Computed values

compound; symmetry; functional; average volume per atom [Å³/atom]
Mn4Rh4Co3IrSi4; P-43m; DFT (PBEsol); 12.2
AuPd2InSn2; P-3m1; PET-MAD-S 1.6 (machine-learned potential); 20.0
ordered AgInS0.5Se1.5; No. 5; PET-OMat-S (machine-learned potential); 28.0
AsP2Pd6Sn3Sr3; No. 42; r2SCAN meta-GGA; 21.1
MgZrRh; Pnma; DFT (PBEsol); 17.8
BrClO2Pb2Sr; No. 2; DFT-LDA; 23.1
Bi3S8Sb; No. 8; rev-vdW-DF2; 23.8
MoRu6V; No. 38; r2SCAN meta-GGA; 13.7